Computed values

| crystal | system | method | remark | elastic stiffness coefficient c44 (Voigt notation) [GPa] | elastic stiffness coefficient c55 (Voigt notation) [GPa] | elastic stiffness coefficient c66 (Voigt notation) [GPa] |
|---|---|---|---|---|---|---|
| polar orthorhombic (Pca21) Hf0.5Zr0.5O2 with Ce on 12.5% of the cation sites | stress-free, one quasi-random Hf14Zr14Ce4O64 cell, single domain, axis 1 the long one and 3 along the polarization as counted from fluorite | DFT-PBEsol | not checked against measurements | 80 | 77 | 111 |
| germanium-doped Hf0.5Zr0.5O2 in the polar Pca2_1 phase, Ge on 6.25% of cation sites | zero external stress, one Hf15Zr15Ge2O64 SQS supercell, one domain, index 1 for the long axis and 3 for the polar axis, pointing along P relative to fluorite | DFT-HSE06 | not checked against measurements | 84 | 49 | 99 |
| polar o-HfO2 with 6.25% of the cations replaced by Er and 1.56% of the O sites left vacant as compensation | (001) thin film under 0% epitaxial strain, equal biaxial, one Hf30Er2O63 SQS supercell, single-domain, Cartesian 1 along the longest lattice vector of the polar cell, 3 along +P with fluorite as the zero of polarization | r2SCAN+rVV10 | not checked against measurements | 92 | 87 | 126 |
| tellurium-doped ZrO2 in the polar Pca2_1 phase, Te on 6.25% of cation sites | zero external stress, one Zr30Te2O64 SQS supercell, one domain, index 1 for the long axis and 3 for the polar axis, pointing along P relative to fluorite | DFT-r2SCAN | not checked against measurements | 85 | 83 | 112 |
| silicon-doped HfO2 in the polar Pca2_1 phase, Si on 6.25% of cation sites | (001) thin film under -3% epitaxial strain, equal biaxial, one Hf30Si2O64 SQS supercell, single-domain, Cartesian 1 along the longest lattice vector of the polar cell, 3 along +P with fluorite as the zero of polarization | DFT (LDA) | not checked against measurements | 96 | 108 | 153 |
| polar orthorhombic (Pca21) Hf0.5Zr0.5O2 with Al on 6.25% of the cation sites, Ga on 6.25% of the cation sites and compensating vacancies on 3.12% of the O sites | stress-free, one quasi-random Hf14Zr14Al2Ga2O62 cell, single domain, axis 1 the long one and 3 along the polarization as counted from fluorite | DFT-r2SCAN | not checked against measurements; the polar phase is strongly distorted | 67 | 48 | 77 |
| polar o-HfO2 with 12.5% of the cations replaced by La and 3.12% of the O sites left vacant as compensation | zero external stress, one Hf28La4O62 SQS supercell, one domain, index 1 for the long axis and 3 for the polar axis, pointing along P relative to fluorite | DFT-PBEsol | not checked against measurements | 70 | 58 | 83 |
| polar orthorhombic (Pca21) ZrO2 with Al on 6.25% of the cation sites and Ta on 6.25% of the cation sites | (001) film at 0% biaxial strain, one quasi-random Zr28Al2Ta2O64 cell, single domain, axis 1 the long one and 3 along the polarization as counted from fluorite | DFT (LDA) | not checked against measurements | 82 | 80 | 119 |
| titanium-doped Hf0.5Zr0.5O2 in the polar Pca2_1 phase, Ti on 6.25% of cation sites | (111) thin film under +2% epitaxial strain, equal biaxial, one Hf15Zr15Ti2O64 SQS supercell, single-domain, Cartesian 1 along the longest lattice vector of the polar cell, 3 along +P with fluorite as the zero of polarization | DFT-PBEsol | not checked against measurements | 76 | 53 | 100 |
| polar orthorhombic (Pca21) ZrO2 with Se on 1.56% of the anion sites | stress-free, Zr32O63Se cell, single domain, axis 1 the long one and 3 along the polarization as counted from fluorite | r2SCAN+rVV10 | not checked against measurements | 81 | 87 | 120 |
| polar Pca2₁ phase of HfO2 with 6.25 cat.% La and 6.25 cat.% Nb | (001) thin film under +2% epitaxial strain, equal biaxial, one Hf28La2Nb2O64 SQS supercell, single-domain, Cartesian 1 along the longest lattice vector of the polar cell, 3 along +P with fluorite as the zero of polarization | DFT (LDA) | not checked against measurements | 86 | 75 | 109 |
| polar Pca2₁ phase of HfO2 with 3.12 cat.% Gd and 3.12 cat.% Nb | zero external stress, one Hf30GdNbO64 SQS supercell, one domain, index 1 for the long axis and 3 for the polar axis, pointing along P relative to fluorite | DFT (LDA) | not checked against measurements | 94 | 99 | 141 |
| polar orthorhombic (Pca21) HfO2 with uncompensated vacancies on 3.12% of the O sites | (001) film at +2% biaxial strain, Hf32O62 cell, single domain, axis 1 the long one and 3 along the polarization as counted from fluorite | DFT-PBEsol | not checked against measurements | 86 | 77 | 113 |
| polar o-Hf0.5Zr0.5O2 with 6.25% of the cations replaced by Dy and 1.56% of the O sites left vacant as compensation | zero external stress, one Hf15Zr15Dy2O63 SQS supercell, one domain, index 1 for the long axis and 3 for the polar axis, pointing along P relative to fluorite | DFT (LDA) | not checked against measurements | 85 | 85 | 121 |
| O-deficient orthorhombic Pca2_1 Hf0.25Zr0.75O2 with uncompensated vacancies on 3.12% of the O sites | zero external stress, one Zr24Hf8O62 SQS supercell, one domain, index 1 for the long axis and 3 for the polar axis, pointing along P relative to fluorite | DFT-PBEsol | not checked against measurements | 83 | 87 | 124 |
| polar orthorhombic (Pca21) HfO2 with Gd on 6.25% of the cation sites, Ti on 3.12% of the cation sites and compensating vacancies on 1.56% of the O sites | stress-free, one quasi-random Hf29Gd2TiO63 cell, single domain, axis 1 the long one and 3 along the polarization as counted from fluorite | DFT (LDA) | not checked against measurements | 85 | 85 | 124 |
| polar o-Hf0.5Zr0.5O2 with 6.25% of the cations replaced by La and 1.56% of the O sites left vacant as compensation | (001) thin film under +2% epitaxial strain, equal biaxial, one Hf15Zr15La2O63 SQS supercell, single-domain, Cartesian 1 along the longest lattice vector of the polar cell, 3 along +P with fluorite as the zero of polarization | DFT-PBEsol | not checked against measurements | 76 | 56 | 86 |
| polar orthorhombic (Pca21) HfO2 with La on 12.5% of the cation sites and W on 6.25% of the cation sites | stress-free, one quasi-random Hf26La4W2O64 cell, single domain, axis 1 the long one and 3 along the polarization as counted from fluorite | DFT (LDA) | not checked against measurements | 78 | 71 | 104 |
| orthorhombic Pca2_1 HfO2 with La and Ge on 12.5% and 6.25% of the cation sites and compensating V_O on 3.12% of the O sites | zero external stress, one Hf26La4Ge2O62 SQS supercell, one domain, index 1 for the long axis and 3 for the polar axis, pointing along P relative to fluorite | DFT-HSE06 | not checked against measurements; the polar phase is strongly distorted | 66 | 10 | 75 |
| polar o-Hf0.5Zr0.5O2 with 12.5% of the cations replaced by Sc and 3.12% of the O sites left vacant as compensation | (111) thin film under 0% epitaxial strain, equal biaxial, one Hf14Zr14Sc4O62 SQS supercell, single-domain, Cartesian 1 along the longest lattice vector of the polar cell, 3 along +P with fluorite as the zero of polarization | r2SCAN+rVV10 | not checked against measurements | 66 | 58 | 89 |
| Hf0.5Zr0.5O2 (polar orthorhombic, No. 29) doped with Ta on 6.25% of cation sites and N on 3.12% of anion sites | zero external stress, one Hf15Zr15Ta2O62N2 SQS supercell, one domain, index 1 for the long axis and 3 for the polar axis, pointing along P relative to fluorite | r2SCAN+rVV10 | not checked against measurements | 92 | 94 | 133 |
| polar orthorhombic (space group No. 29) ZrO2 with Si on 6.25% of cation sites, the dopants arranged to fill adjacent cation planes normal to c in turn | at zero stress, Zr30Si2O64 supercell without domain walls, tensor axes: 1 long axis, 3 along P (P = 0 in fluorite) | r2SCAN+rVV10 | not checked against measurements | 74 | 53 | 98 |
| polar Pca2₁ phase of ZrO2 with 12.5 cat.% Gd and 12.5 cat.% Nb | zero external stress, one Zr24Gd4Nb4O64 SQS supercell, one domain, index 1 for the long axis and 3 for the polar axis, pointing along P relative to fluorite | DFT-HSE06 | not checked against measurements; the polar phase is strongly distorted | 63 | 23 | 68 |
| Pca2₁ ZrO2 | (101) film, +3% biaxial strain, single domain, axis 1 = long axis, axis 3 ∥ P (fluorite reference) | DFT (LDA) | not checked against measurements | 72 | 53 | 100 |
| polar orthorhombic (Pca21) Hf0.5Zr0.5O2 with La on 6.25% of the cation sites and Ta on 6.25% of the cation sites | stress-free, one quasi-random Hf14Zr14La2Ta2O64 cell, single domain, axis 1 the long one and 3 along the polarization as counted from fluorite | DFT-r2SCAN | not checked against measurements | 85 | 78 | 116 |
| polar Pca2₁ phase of ZrO2 with 12.5 cat.% Y and 12.5 cat.% Nb | zero external stress, one Zr24Y4Nb4O64 SQS supercell, one domain, index 1 for the long axis and 3 for the polar axis, pointing along P relative to fluorite | DFT (LDA) | not checked against measurements | 82 | 85 | 123 |
| ZrO2:Al (Pca2₁, Al on 6.25% of cation sites, 1.56% of O sites vacant for charge balance), dopants filling adjacent (010) cation planes in turn | at zero stress, Zr30Al2O63 supercell without domain walls, tensor axes: 1 long axis, 3 along P (P = 0 in fluorite) | DFT-PBEsol | not checked against measurements | 70 | 59 | 95 |